First-principles data

[PET-OMAD-S (machine-learned potential)] GaPd6Sr2 (C2/m, monoclinic): Debye temperature Θ_D from the average sound velocity = 255.9 K